Calculated properties

compound  space group  system  functional  surface energy [J/m2]
double perovskite TaScBa2O6  -  (110)-oriented surface  r2SCAN  1.5
LiBaCuGe  P21/m  (101) surface  PBE  0.6
monoclinic Zr2Hf  C2/m  (001)-oriented surface  r2SCAN  1.8
ilmenite-type magnesium titanate  -  (10-14)-oriented surface  r2SCAN  1.2